First-principles data

amorphous 53.8In2O3–32.3SiO2–13.8ZnO (mol%)
functional: r²SCAN+rVV10
remark: a learned potential made the glass; this method failed its lab check; its conductivities tend to be low
Allen-Feldman thermal conductivity at 600 K: 0.774 W m-1 K-1

amorphous Si42Al35Y23 oxynitride with 11% N
functional: DFT-r2SCAN
remark: a learned potential made the glass
ΔE_form: -2.975 eV/atom

amorphous 64.2ZrO2–30.5SiO2–5.3Y2O3 (mol%)
functional: r²SCAN+rVV10
remark: a learned potential made the glass
isochoric specific heat capacity from harmonic phonons at 500 K: 0.612 kJ/(kg K)
isochoric specific heat capacity from harmonic phonons at 600 K: 0.637 kJ/(kg K)

amorphous Hf76Ti13Al11 oxide
functional: r²SCAN+rVV10
remark: a learned potential made the glass
density: 8.298 g/cm³
elastic modulus (E): 151.361 GPa
average cation coordination: 6.137
mean nearest-neighbour bond distance: 2.059 Å
per-atom formation energy: -3.633 eV/atom

amorphous As29Ge23S24Se24
functional: r²SCAN+rVV10
remark: a learned potential made the glass
optical relative permittivity ε_opt: 7.68
static permittivity εs: 12.3

amorphous Si0.76Zr0.24O1.333N0.444
functional: r²SCAN+rVV10
remark: a learned potential made the glass
optical relative permittivity ε_opt: 3.14
static permittivity εs: 7.64

amorphous 26.2Nb2O5–46.2ZrO2–15.4Y2O3–12.3Sc2O3 (mol%)
functional: r²SCAN+rVV10
remark: a learned potential made the glass; this method failed its lab check; its conductivities tend to be low
Allen-Feldman thermal conductivity at 100 K: 0.473 W m-1 K-1
Allen-Feldman thermal conductivity at 150 K: 0.664 W m-1 K-1
Allen-Feldman thermal conductivity at 200 K: 0.800 W m-1 K-1
Allen-Feldman thermal conductivity at 250 K: 0.896 W m-1 K-1
Allen-Feldman thermal conductivity at 400 K: 1.05 W m-1 K-1
Allen-Feldman thermal conductivity at 500 K: 1.09 W m-1 K-1

amorphous Al47Hf36La17 oxide
functional: r²SCAN+rVV10
remark: a learned potential made the glass
optical relative permittivity ε_opt: 3.59
static permittivity εs: 14.9